Simulation summary

Rb₃BAs₂ (C2/c, no. 15), (110) surface plane, 6.5 Å film
functional: PBEsol+D3
remark: doubtful: it includes the strain energy of another functional's geometry
surface energy: 0.34 J/m2

Pd-Au-Al compound PdAu₃Al (C2/m, no. 12), (110) surface plane, 11.4 Å film
functional: r2SCAN
surface energy: 1.21 J/m2